DFT results

Task: estimate the DFT (r2SCAN) result for orthorhombic NbTaAsP (space group Pmm2) (+1.5% biaxial strain in the (001) plane, other dimensions held) (remark: doubtful).
Answer: DOS within ~0.2 eV of EF 0.092 states/eV per atom